Simulation summary

VMoSi₄ (space group Cmme, #67)
functional: DFT (LDA)
formation energy: -0.5 eV/atom